Calculated properties

dissociation of adsorbed HCOOH into adsorbed COOH and H on the Ir(211) surface precovered with 1.6 MeCp ligands per nm², supercell area of 1.82 nm²
functional: rev-vdW-DF2
remark: this method missed its lab check on clean surfaces' barriers
activation energy (E_a) relative to the adsorbed reactant state: 0.14 eV
reverse activation barrier from the separately adsorbed products: 1.18 eV

the reaction CCHCHCHC* → CCHCHCC* + H* on Al-terminated D023-ZrAl3(110)
functional: rev-vdW-DF2
remark: this method missed its lab check
activation energy (E_a) relative to the adsorbed reactant state: 1.01 eV